First-principles data

harmonic transition-state theory on RPBE//rev-vdW-DF2 predicts that the reaction CHC* → CH* + C* on Ir(211) has a log₁₀ of the forward rate constant kf (s⁻¹) at 200 °C of -0.5, a log₁₀ of the forward rate constant kf (s⁻¹) at 300 °C of 1.9, a log₁₀ of the forward rate constant kf (s⁻¹) at 400 °C of 3.6 and a lg(k_rev/s⁻¹) at 300 °C, site-normalised, unit coverages of 3.0.
harmonic transition-state theory on RPBE//rev-vdW-DF2 gives the reaction Ti(CH3CH(CH3)OH)(CH3CH(CH3)O)2(NH)* → Ti(CH3CH(CH3)O)2(NH)* + CH3CH(CH3)OH* on N/Ti-terminated TiN(100) a log₁₀ of the forward rate constant kf (s⁻¹) at 200 °C of 9.0, a log₁₀ of the forward rate constant kf (s⁻¹) at 300 °C of 9.7, a log₁₀ of the forward rate constant kf (s⁻¹) at 400 °C of 10.2 and a lg(k_rev/s⁻¹) at 300 °C, site-normalised, unit coverages of 7.4.
harmonic transition-state theory on optB88-vdW//rev-vdW-DF2 predicts that MoO(OH)Cl2* → MoO(OH)Cl* + Cl* on the Mo/N-terminated β-Mo2N(001) surface (remark: the same calculation in rev-vdW-DF2 missed its lab check on barriers) has a log₁₀ of the forward rate constant kf (s⁻¹) at 200 °C of 7.7, a log₁₀ of the forward rate constant kf (s⁻¹) at 300 °C of 8.7, a log₁₀ of the forward rate constant kf (s⁻¹) at 400 °C of 9.4 and a lg(k_rev/s⁻¹) at 300 °C, site-normalised, unit coverages of 8.9.
harmonic transition-state theory on r²SCAN+rVV10//rev-vdW-DF2 predicts that the elementary step CH2NH2* + * → CH2* + NH2* on Si-terminated NiSi2(111) (remark: the same calculation in rev-vdW-DF2 missed its lab check on barriers) has a log₁₀ of the forward rate constant kf (s⁻¹) at 200 °C of 2.7, a log₁₀ of the forward rate constant kf (s⁻¹) at 300 °C of 4.5, a log₁₀ of the forward rate constant kf (s⁻¹) at 400 °C of 5.7 and a lg(k_rev/s⁻¹) at 300 °C, site-normalised, unit coverages of 0.3.
harmonic transition-state theory on r²SCAN+rVV10//rev-vdW-DF2 predicts that the loss of one O atom from adsorbed HCHO to the Ru(0001) surface, leaving CH2* and O* (remark: the same calculation in rev-vdW-DF2 missed its lab check on barriers) has a log₁₀ of the forward rate constant kf (s⁻¹) at 200 °C of 4.5, a log₁₀ of the forward rate constant kf (s⁻¹) at 300 °C of 6.0, a log₁₀ of the forward rate constant kf (s⁻¹) at 400 °C of 7.2, a lg(k_rev/s⁻¹) at 300 °C, site-normalised, unit coverages of -6.7 and a log₁₀ of the surface reaction probability per collision from the gas phase at 300 °C of 0.0.
harmonic transition-state theory on rev-vdW-DF2 gives the loss of one I atom from adsorbed Al(CH3)3I to the Mo(111) surface, leaving Al(CH3)3* and I* (remark: this method missed its lab check on barriers) a log₁₀ of the forward rate constant kf (s⁻¹) at 200 °C of 10.5, a log₁₀ of the forward rate constant kf (s⁻¹) at 300 °C of 10.8, a log₁₀ of the forward rate constant kf (s⁻¹) at 400 °C of 11.0 and a lg(k_rev/s⁻¹) at 300 °C, site-normalised, unit coverages of -7.2.
harmonic transition-state theory on optB88-vdW//rev-vdW-DF2 gives *Rh(CH2CHCH2)3 + *O → *Rh(CH2CHCH2)2(CH2CHCH) + *OH on Rh(111) (remark: the same calculation in rev-vdW-DF2 missed its lab check on barriers; a lower path, on which other bonds change too, may exist) a log10 of the forward rate constant in s⁻¹ at 200 °C, per site at unit coverages of 6.1, a log10 of the forward rate constant in s⁻¹ at 300 °C, per site at unit coverages of 7.3, a log10 of the forward rate constant in s⁻¹ at 400 °C, per site at unit coverages of 8.2 and a lg(k_rev/s⁻¹) at 300 °C, site-normalised, unit coverages of -9.9.
harmonic transition-state theory on r²SCAN+rVV10//rev-vdW-DF2 gives the reaction Ni(CH2CHCH2)(Cp)* → Ni(CH2CHCH2)* + (Cp)* on Al/Ni-terminated NiAl(110) (remark: the same calculation in rev-vdW-DF2 missed its lab check on barriers; the saddle is mainly another motion than the bond's breaking) a log₁₀ of the forward rate constant kf (s⁻¹) at 200 °C of -0.4, a log₁₀ of the forward rate constant kf (s⁻¹) at 300 °C of 1.8, a log₁₀ of the forward rate constant kf (s⁻¹) at 400 °C of 3.3, a lg(k_rev/s⁻¹) at 300 °C, site-normalised, unit coverages of -6.6 and a log₁₀ of the surface reaction probability per collision from the gas phase at 300 °C of -9.4.
harmonic transition-state theory on rev-vdW-DF2 gives SiBr3N(CH3)2(ads) → N(CH3)2(ads) + SiBr3(ads) on TiSi(210) (Si termination, cell axes b < c < a) (remark: this method missed its lab check on barriers) a log₁₀ of the forward rate constant kf (s⁻¹) at 200 °C of 1.4, a log₁₀ of the forward rate constant kf (s⁻¹) at 300 °C of 3.3, a log₁₀ of the forward rate constant kf (s⁻¹) at 400 °C of 4.7, a lg(k_rev/s⁻¹) at 300 °C, site-normalised, unit coverages of -7.2 and a log₁₀ of the surface reaction probability per collision from the gas phase at 300 °C of -5.9.
harmonic transition-state theory on optB88-vdW//rev-vdW-DF2 predicts that the splitting of surface-bound MoOCl4 into surface-bound MoOCl3 and one chlorine adatom on the molybdenum/silicon-terminated (110) face of tetragonal MoSi2 (remark: the same calculation in rev-vdW-DF2 missed its lab check on barriers; it probably has a faster way to split) has a log₁₀ of the forward rate constant kf (s⁻¹) at 200 °C of 11.2, a log₁₀ of the forward rate constant kf (s⁻¹) at 300 °C of 11.4, a log₁₀ of the forward rate constant kf (s⁻¹) at 400 °C of 11.6, a lg(k_rev/s⁻¹) at 300 °C, site-normalised, unit coverages of 4.5 and a log₁₀ of the surface reaction probability per collision from the gas phase at 300 °C of 0.0.
harmonic transition-state theory on rev-vdW-DF2 predicts that *CH3CH + *O → *CH3C + *OH on Cu(111) (remark: this method missed its lab check on barriers) has a log10 of the forward rate constant in s⁻¹ at 200 °C, per site at unit coverages of 4.7, a log10 of the forward rate constant in s⁻¹ at 300 °C, per site at unit coverages of 6.2, a log10 of the forward rate constant in s⁻¹ at 400 °C, per site at unit coverages of 7.3 and a lg(k_rev/s⁻¹) at 300 °C, site-normalised, unit coverages of 2.4.
harmonic transition-state theory on rev-vdW-DF2 gives the reaction Al(CH3CH(CH2)CH3)2(iPr-amd)* → Al(CH3CH(CH2)CH3)2* + iPr-amd* on Al/Co-terminated CoAl(110) (iPr-amd: N,N'-diisopropylacetamidinate) (remark: this method missed its lab check on barriers) a log₁₀ of the forward rate constant kf (s⁻¹) at 200 °C of 7.2, a log₁₀ of the forward rate constant kf (s⁻¹) at 300 °C of 8.3, a log₁₀ of the forward rate constant kf (s⁻¹) at 400 °C of 9.1, a lg(k_rev/s⁻¹) at 300 °C, site-normalised, unit coverages of 0.9 and a log₁₀ of the surface reaction probability per collision from the gas phase at 300 °C of -0.7.
harmonic transition-state theory on optB88-vdW//rev-vdW-DF2 gives *TaBr5 + *SiCl3 → *TaBr4 + *SiBrCl3 on Si-terminated TaSi2(10-12) (remark: the same calculation in rev-vdW-DF2 missed its lab check on barriers; the surface itself rearranges; the barrier may be far too high, as the path may not begin at the reactant's lowest pose; only an estimate, as no saddle converged) a log10 of the forward rate constant in s⁻¹ at 200 °C, per site at unit coverages of 2.9, a log10 of the forward rate constant in s⁻¹ at 300 °C, per site at unit coverages of 4.7, a log10 of the forward rate constant in s⁻¹ at 400 °C, per site at unit coverages of 6.0 and a lg(k_rev/s⁻¹) at 300 °C, site-normalised, unit coverages of 7.0.
harmonic transition-state theory on rev-vdW-DF2 gives the surface step cyclo[CH(SiCl2)CHCHCHCH]* → cyclo[CH(SiCl)CHCHCHCH]* + Cl* on the Ni-terminated δ-Ni2Si(100) surface, axes b < a < c (remark: this method missed its lab check on barriers) a log₁₀ of the forward rate constant kf (s⁻¹) at 200 °C of 9.8, a log₁₀ of the forward rate constant kf (s⁻¹) at 300 °C of 10.3, a log₁₀ of the forward rate constant kf (s⁻¹) at 400 °C of 10.6 and a lg(k_rev/s⁻¹) at 300 °C, site-normalised, unit coverages of 9.5.
harmonic transition-state theory on RPBE//rev-vdW-DF2 predicts that CHOH* dissociation to HCO* + H* on the CoSi2(110) surface exposing both Co and Si has a log₁₀ of the forward rate constant kf (s⁻¹) at 200 °C of 5.9, a log₁₀ of the forward rate constant kf (s⁻¹) at 300 °C of 7.0, a log₁₀ of the forward rate constant kf (s⁻¹) at 400 °C of 7.8 and a lg(k_rev/s⁻¹) at 300 °C, site-normalised, unit coverages of 4.6.
harmonic transition-state theory on rev-vdW-DF2 predicts that the reaction between surface-bound Ta(NH2)F3 and one hydrogen adatom to give Ta(NH2)F2 and HF, both adsorbed, on the N-terminated (10-11) face of epsilon-phase TaN (remark: this method missed its lab check on barriers; freeing the products takes more than this barrier; a reactant or product has no intact minimum) has a log10 of the forward rate constant in s⁻¹ at 200 °C, per site at unit coverages of -15.8, a log10 of the forward rate constant in s⁻¹ at 300 °C, per site at unit coverages of -10.7 and a log10 of the forward rate constant in s⁻¹ at 400 °C, per site at unit coverages of -7.1.